DFT results

crystal & space group & system & theory & remark & result \\
\hline
Al & Fm-3m, No. 225 & free-standing [111] NW (diameter 2.1 nm), longitudinal transport at 300 K, 151 atoms per period, from projections onto atom-centered spheres & DFT (r2SCAN) & the k-mesh may miscount a channel & fraction of the ballistic conductance carried by undercoordinated atoms 43.0 % \\
clean monoclinic HfO2(-111) surface & - & ligand transfer O* + CF4 → O-CF3* + F*, which hands F to a top Hf atom (originally bonded to 6 O), 1.31 nm² surface cell & transition-state theory on ωB97M-V//r2SCAN+rVV10 & not checked against measurements & base-10 logarithm of the forward rate per unoccupied site in s⁻¹, from the gas at 1 Torr, 150 °C -20.3; base-10 logarithm of the forward rate per unoccupied site in s⁻¹, from the gas at 1 Torr, 250 °C -16.0; base-10 logarithm of the forward rate per unoccupied site in s⁻¹, from the gas at 1 Torr, 350 °C -13.0; log10 of the rate constant (s⁻¹) from the adsorbed state at 150 °C -14.3; log10 of the rate constant (s⁻¹) from the adsorbed state at 250 °C -9.2; log10 of the rate constant (s⁻¹) from the adsorbed state at 350 °C -5.8 \\
the gas-phase reaction SiH3OCH3 → SiHOCH3 + H2 & - & - & RPBE//PBE0-D3(BJ) & not checked against measurements & ΔH_298K of reaction 155.9 kJ/mol \\
O vacancy with added H near the interface of orthorhombic Hf0.5Zr0.5O2(100) on amorphous SiO2 & - & 0.7 Å from interface 1, on the orthorhombic Hf0.5Zr0.5O2 side & HISS & one site in one model; a metastable level in HSE06; the passivant doesn't stay bonded at the defect; its depth differs with its charge; the same calculation in HSE06 missed its lab check & (+2/+1) charge transition level above the VBM of orthorhombic Hf0.5Zr0.5O2 2.50 eV \\
metal-ferroelectric-metal stack of (001)-oriented P4mm KNbO3 and Ir(001) electrodes at zero bias & - & 17 cation planes thick, ending in KO, fcc Ir strained to fit the film, abrupt single-domain model, planes counted from the interface that the polarization points away from & r2SCAN+rVV10 & not checked against measurements & cation–anion polar displacement along the film normal in cation plane 7 0.08 Å; cation–anion polar displacement along the film normal in cation plane 8 0.14 Å; cation–anion polar displacement along the film normal in cation plane 9 0.08 Å; cation–anion polar displacement along the film normal in cation plane 10 0.14 Å; cation–anion polar displacement along the film normal in cation plane 11 0.08 Å; cation–anion polar displacement along the film normal in cation plane 12 0.14 Å \\
gaseous Sb(OH) & - & name: hydroxoantimony & ωB97M-V//ωB97X-D3(BJ) & - & weight of Sb-centered 5p orbitals in the relaxed anion's excess-electron orbital 96 %; RMS radius of the excess-electron orbital in the relaxed anion 2.0 Å \\
CaInPt & Pnma, No. 62 & relaxed using the r2SCAN functional, b the shortest axis and c the longest & DFT (PBEsol) & - & ballistic conductance per unit area across the (001) plane 0.359 ×10¹⁵ S/m²; ballistic conductance per unit area across the (100) plane 0.400 ×10¹⁵ S/m²; ballistic conductance per unit area across the (010) plane 0.544 ×10¹⁵ S/m²; ballistic conductance per unit area across the (110) plane 0.535 ×10¹⁵ S/m²; ballistic conductance per unit area across the (101) plane 0.389 ×10¹⁵ S/m²; ballistic conductance per unit area across the (011) plane 0.517 ×10¹⁵ S/m² \\
TiN(111) with θ(O) = 1 at the next N sites and θ(H) = 1/3 on top of the O & - & acetylacetone (enol) adsorbed, 0.93 nm² supercell & RPBE//r2SCAN+rVV10 & not checked against measurements & molecular adsorption energy (negative if bound) 0.04 eV \\